First-principles data

Task: estimate the r2SCAN+rVV10 result for KSn3Te4 [Cmmm].
Answer: calculated density 5.76 g cm⁻³, energy above the convex hull of competing phases 54 meV per atom, cohesive energy (E_coh) 3.10 eV atom⁻¹ and electronic density of states at the Fermi level N(E_F) 0.46 per eV per atom

Q: What does a hydrogen-like model (on r2SCAN+rVV10's band mass) give for interstitial Zn in Hg3ZnS4 [P-43m] (remark: a hydrogen-like estimate)?
A: The donor ionization energy is 0.00 eV and the distance of the deepest charge transition level from the closer band edge is 0.01 eV.

Task: estimate the r2SCAN+rVV10 result for Fe2In2S5 [P2/c] (remark: the magnetic order is undecided).
Answer: magnetization M 0.0 μ_B/atom

Q: What does r2SCAN, for its lowest face give for LaCu2Sn2 [P4/nmm]?
A: The E_surf is 0.97 J/m² and the work function Φ is 4.04 eV.

Q: What does r2SCAN meta-GGA give for La3SnN [Pm-3m]?
A: The calculated density is 6.83 g cm⁻³, the energy above the convex hull of competing phases is -39 meV per atom, the cohesive energy (E_coh) is 5.11 eV atom⁻¹ and the electronic density of states at the Fermi level N(E_F) is 0.63 per eV per atom.

Q: What does r2SCAN meta-GGA give for Y4Te2Se [R-3m]?
A: The G is 31 GPa and the Young's modulus (Y) is 79 GPa.

Task: estimate the r2SCAN meta-GGA result for HfCoNi [Imma] (remark: the magnetic order is undecided).
Answer: maximum on-site magnetic moment 1.33 μ_B, J_s 0.00 T, absolute value of the spin polarization at E_F 0.00 % and energy of the lowest non-ferromagnetic order relative to the ferromagnetic state -2 meV per magnetic atom

Task: estimate the r2SCAN meta-GGA result for AlMgLa3S7 [P6_3].
Answer: magnetization M 0.0 μ_B/atom

Task: estimate the r2SCAN+rVV10 result for Bi7Cs3Se12 [Cm] (remark: with most of the surface rearranged).
Answer: proportion of the equilibrium particle surface occupied by the dominant facet type 23 %

Task: estimate the derived from a search for surface states (r2SCAN) result for BeGeAs2 [I-42d] (remark: may differ on a face or cut of like energy).
Answer: surface-to-bulk band gap ratio (semilocal DFT) 50 %

Q: What does r2SCAN meta-GGA give for Mo6LaSe8 [R-3] (remark: the magnetic order is undecided)?
A: The magnetization M is 0.0 μ_B/atom.

Task: estimate the r2SCAN meta-GGA result for chalcopyrite SnMgSb2.
Answer: formation energy per atom -0.2 eV atom⁻¹

Q: What does r2SCAN meta-GGA give for Ga3Zn9Mo2 [P-3m1]?
A: The G is 59 GPa and the Young's modulus (Y) is 152 GPa.

Task: estimate the r2SCAN meta-GGA result for Ga3Pd5La2 [P-4m2].
Answer: volume per atom 19 Å³/atom

Q: What does the study of doping limits (r2SCAN, against HSE06's band edges) give for ZrBaTe3 [Pnma]?
A: The E_C − E_F at the n-type doping limit is -0.58 eV and the E_F − E_V at the p-type doping limit is -0.62 eV.

Task: estimate the r2SCAN+rVV10 result for Mn2Al [I4/mmm].
Answer: magnetization M 0.0 μ_B/atom

Q: What does r2SCAN+rVV10 give for CdZnGe2Sb4 [I-4]?
A: The magnetization M is 0.0 μ_B/atom.

Task: estimate the r2SCAN meta-GGA result for the (100) surface plane of Zr4PTe5 [C2/m].
Answer: E_ad of H using r²SCAN 0.66 eV

Task: estimate the r2SCAN meta-GGA result for TiGeSb [P4/nmm].
Answer: elongation ratio of the Wulff shape 1, ECS flatness 1.25, proportion of the equilibrium particle surface occupied by the dominant facet type 35.9 %, ⟨γ⟩_Wulff 1.10 J/m², formation energy E_f of 5 nm NPs -0.281 eV atom⁻¹ and sphericity of the Wulff shape 0.95

Q: What does r2SCAN meta-GGA give for the (0001) surface of Pr2NiIr3 [R-3m] (no spin)?
A: The work function φ is 2.7 eV.

Q: What does r2SCAN meta-GGA give for Mn3Cd2O8 [C2/m]?
A: The G is 57 GPa and the Young's modulus (Y) is 153 GPa.

Q: What does HSE06 hybrid DFT give for HP-Bi2O3?
A: The calculated VBM–CBM gap is 2.6 eV.
When Bi2O3 (phase not stated) is measured, the band gap is 2.8 eV (300 K, direct).

Task: estimate the r2SCAN meta-GGA result for the (001) surface plane of Ta2ZrN [P4/nmm].
Answer: E_ad of H using r²SCAN 0.19 eV, energy of adsorption of OH (r²SCAN meta-GGA) -1.245 eV and r2SCAN adsorption energy of H relative to that of OH 1.43 eV

Task: estimate the r2SCAN+U result for TiCo5Ca24O36 [P-3] (remark: the magnetic order is undecided).
Answer: magnetization M 0.0 μ_B/atom

Q: What does HSE06 hybrid DFT give for GaAlSe3 [Cc]?
A: The calculated E_g (direct) is 2.51 eV and the calculated E_g^SOC is 2.46 eV.

Task: estimate the r2SCAN meta-GGA result for ThGe [Fm-3m].
Answer: magnetization M 0.0 μ_B/atom

Task: estimate the r2SCAN meta-GGA result for HfBr [R-3m].
Answer: volume per atom 25 Å³/atom

Task: estimate the r2SCAN+rVV10 result for Al4Nb2Tm [I4/mmm].
Answer: bulk elastic modulus 124 GPa

Q: What does r2SCAN meta-GGA give for the (100) surface plane of Ir2TaMg [I4/mmm]?
A: The γ_surf is 2.5 J/m².

Task: estimate the r2SCAN meta-GGA result for the (010) surface of La5Bi4Te [Immm] (remark: on (010), next to La).
Answer: E_ads(dissociated H2O, adjacent fragments, r2SCAN) -0.97 eV

Q: What does r2SCAN+rVV10 give for the (131) surface plane of Hf3ScS6 [C2/m]?
A: The γ_surf is 0.8 J/m².

Q: What does r2SCAN meta-GGA give for the (10-12) surface plane of SnTi2N [P6_3/mmc]?
A: The γ_surf is 1.4 J/m².